At the PBE0-D3(BJ)//ωB97X-D3(BJ) level, the gas-phase DEA reaction LuI₃ + e⁻ → LuI₂ + I⁻ (remark: not checked against measurements) shows a thermochemical threshold at 0 K of 0.79 eV.
At the ωB97M-V//ωB97X-D3(BJ) level, the gas-phase dissociative electron attachment e⁻ + nPrNH2 → CH3CH2CH2NH + H⁻ (parent molecule: propylamine) (remark: not checked against measurements) shows a thermochemical threshold at 0 K of 3.41 eV.
According to ωB97M-V//ωB97X-D3(BJ), the gas-phase ion-pair formation e⁻ + SnH3Ph → SnH3⁻ + Ph⁺ + e⁻ (remark: not checked against measurements) has a thermochemical threshold at 0 K of 9.52 eV.
At the B2GP-PLYP-D3(BJ)//ωB97X-D3(BJ) level, dissociative ionization of gas-phase SO₃ by electron impact to give SO₂⁺ + O + 2e⁻ (remark: not checked against measurements) shows a thermochemical threshold at 0 K of 15.61 eV.
According to r2SCAN-D4//ωB97X-D3(BJ), the gas-phase ion-pair formation e⁻ + NEtMe2 → (CH3)2NCHCH3⁺ + H⁻ + e⁻ (parent molecule: ethyldimethylamine) (remark: not checked against measurements) has a thermochemical threshold at 0 K of 8.19 eV.
According to B2GP-PLYP-D3(BJ)//ωB97X-D3(BJ), the gas-phase dissociative ionization e⁻ + MnMe(CO)3 → Mn(CO)3 + CH3⁺ + 2 e⁻ (remark: not checked against measurements; a ground state's spin is unsure; spin-contaminated) has a thermochemical threshold at 0 K of 12.77 eV.
According to B2GP-PLYP-D3(BJ)//ωB97X-D3(BJ), gas-phase negative ion formation via e⁻ + GeCl₃(OCH₂CF₃) → GeCl₂(OCH₂CF₃)⁻ + Cl (remark: not checked against measurements) has a thermochemical threshold at 0 K of -0.09 eV.
According to PBE0-D3(BJ)//ωB97X-D3(BJ), the gas-phase dissociative electron attachment e⁻ + AsHPh → AsPh⁻ + H (remark: not checked against measurements) has a thermochemical threshold at 0 K of 1.63 eV.
At the ωB97M-V//ωB97X-D3(BJ) level, the gas-phase dissociative ionization e⁻ + SiH2(NMe3) → SiH(NMe3) + H⁺ + 2 e⁻ (remark: not checked against measurements) shows a thermochemical threshold at 0 K of 16.83 eV.
At the PBE0-D3(BJ)//ωB97X-D3(BJ) level, gas-phase negative ion formation via e⁻ + RuCl₃Br → RuCl₃⁻ + Br (remark: not checked against measurements; a ground state's spin is unsure) shows a thermochemical threshold at 0 K of -1.60 eV.
According to r2SCAN-D4//ωB97X-D3(BJ), the gas-phase dissociative electron attachment e⁻ + SnCl3(OSiMe3) → SnCl3⁻ + OSiMe3 (remark: not checked against measurements) has a thermochemical threshold at 0 K of -0.35 eV.
At the CCSD(T)//ωB97X-D3(BJ) level, the gas-phase dissociative ionization e⁻ + Mo(NtBu) → Mo + NtBu⁺ (rearranged) + 2 e⁻ (remark: not checked against measurements; some of this molecule's thresholds have a large triples correction; a ground state's spin is unsure; spin-contaminated) shows a thermochemical threshold at 0 K of 9.90 eV.
According to r2SCAN-D4//ωB97X-D3(BJ), the GeH(SiH₃)⁺ (rearranged) + H + 2e⁻ channel in the electron ionization of gas-phase GeH₂(SiH₃) (remark: not checked against measurements) has a thermochemical threshold at 0 K of 10.69 eV.
At the r2SCAN-D4//ωB97X-D3(BJ) level, the gas-phase dissociative electron attachment e⁻ + SiMe3(acac) → SiMe3 + acac⁻ (acac: acetylacetonato) (remark: not checked against measurements) shows a thermochemical threshold at 0 K of 1.24 eV.
According to ωB97M-V//ωB97X-D3(BJ), the gas-phase dissociative electron attachment e⁻ + Rh(NH2)(chd) → Rh(chd)⁻ + NH2 (chd: 1,3-cyclohexadiene) (remark: not checked against measurements) has a thermochemical threshold at 0 K of 3.11 eV.
At the r2SCAN-D4//ωB97X-D3(BJ) level, the gas-phase DEA reaction GaCl₂(OH) + e⁻ → GaCl(OH) + Cl⁻ (remark: not checked against measurements) shows a thermochemical threshold at 0 K of 0.56 eV.
According to ωB97M-V//ωB97X-D3(BJ), the gas-phase ion-pair formation e⁻ + Zn(OiPr) → Zn⁺ + OiPr⁻ + e⁻ (remark: not checked against measurements) has a thermochemical threshold at 0 K of 8.90 eV.
At the CCSD(T)//ωB97X-D3(BJ) level, the gas-phase dissociative ionization e⁻ + PdMe → Pd⁺ + CH3 + 2 e⁻ (remark: not checked against measurements) shows a thermochemical threshold at 0 K of 10.13 eV.
At the r2SCAN-D4//ωB97X-D3(BJ) level, the gas-phase dissociative ionization e⁻ + AlF(OH) → Al(OH) + F⁺ + 2 e⁻ (remark: not checked against measurements) shows a thermochemical threshold at 0 K of 22.41 eV.
At the PBE0-D3(BJ)//ωB97X-D3(BJ) level, the gas-phase dissociative ionization e⁻ + Pt(CO)2(CNMe) → Pt(CO)2 + CNMe⁺ + 2 e⁻ (CNMe: methyl isocyanide) (remark: not checked against measurements) shows a thermochemical threshold at 0 K of 12.50 eV.
At the PBE0-D3(BJ)//ωB97X-D3(BJ) level, gas-phase negative ion formation via e⁻ + SeO₂Br → SeO₂⁻ + Br (remark: not checked against measurements) shows a thermochemical threshold at 0 K of -1.55 eV.
At the PBE0-D3(BJ)//ωB97X-D3(BJ) level, the gas-phase dissociative ionization e⁻ + PhEt → C8H9⁺ (SMILES C[CH]c1ccccc1) + H + 2 e⁻ (parent molecule: ethylbenzene) shows a thermochemical threshold at 0 K of 10.32 eV.
According to ωB97M-V//ωB97X-D3(BJ), the gas-phase ion-pair formation e⁻ + Mo(EtCp)(CO)(NO) → Mo(EtCp)(CO)⁺ + NO⁻ + e⁻ (remark: not checked against measurements) has a thermochemical threshold at 0 K of 9.07 eV.
According to r2SCAN-D4//ωB97X-D3(BJ), the gas-phase dissociative electron attachment e⁻ + SbO2(OH) → SbO(OH)⁻ + O (remark: not checked against measurements) has a thermochemical threshold at 0 K of 0.98 eV.
According to CCSD(T)//ωB97X-D3(BJ), the gas-phase dissociative electron attachment e⁻ + SnH2(SiH3) → SnH2 + SiH3⁻ (remark: not checked against measurements) has a thermochemical threshold at 0 K of 0.33 eV.
According to B2GP-PLYP-D3(BJ)//ωB97X-D3(BJ), the gas-phase dissociative ionization e⁻ + CuCl(SMe2) → Cu(SMe2) + Cl⁺ + 2 e⁻ (remark: not checked against measurements) has a thermochemical threshold at 0 K of 17.88 eV.
At the CCSD(T)//ωB97X-D3(BJ) level, the process e⁻ + Y(SH)₂ → Y(SH) + SH⁻ (dissociative attachment, gas phase) (remark: not checked against measurements) shows a thermochemical threshold at 0 K of 1.23 eV.
At the CCSD(T)//ωB97X-D3(BJ) level, the gas-phase ion-pair formation e⁻ + TaCl2(NMe2) → TaCl2⁻ + NMe2⁺ + e⁻ (remark: not checked against measurements; a ground state's spin is unsure; the ion is taken intact, though it has a lower isomer) shows a thermochemical threshold at 0 K of 11.42 eV.
At the B2GP-PLYP-D3(BJ)//ωB97X-D3(BJ) level, the gas-phase dissociative electron attachment e⁻ + Si(NEt2) → Si + NEt2⁻ (remark: not checked against measurements) shows a thermochemical threshold at 0 K of 3.22 eV.
At the r2SCAN-D4//ωB97X-D3(BJ) level, the gas-phase ion-pair formation e⁻ + AlMe2(hfac) → AlMe(hfac)⁺ + CH3⁻ + e⁻ (hfac: hexafluoroacetylacetonato) (remark: not checked against measurements) shows a thermochemical threshold at 0 K of 9.54 eV.
At the ωB97M-V//ωB97X-D3(BJ) level, the gas-phase dissociative ionization e⁻ + ZrMe(OMe) → Zr(OMe)⁺ + CH3 + 2 e⁻ (remark: not checked against measurements; a ground state's spin is unsure) shows a thermochemical threshold at 0 K of 8.76 eV.
At the B2GP-PLYP-D3(BJ)//ωB97X-D3(BJ) level, the gas-phase dissociative ionization e⁻ + SiH3(CH2SiMe3) → SiH2(CH2SiMe3)⁺ (rearranged) + H + 2 e⁻ (remark: not checked against measurements) shows a thermochemical threshold at 0 K of 9.89 eV.